First-principles data

crystal	symmetry	case	method	result
CaGa4	I4/mmm	(101) surface	r2SCAN	electron work function 3.28 eV
Ag2MgSiS4	Pc	-	HSE06	computed direct gap Eg^dir 3.25 eV
zinc osmium tantalum oxide (Zn8OsTa7O28)	P1	-	r2SCAN	B0 132 GPa
Sc2Hf2N3	C2/m	-	r²SCAN+rVV10	modulus of rigidity (G) 134 GPa; elastic modulus 327 GPa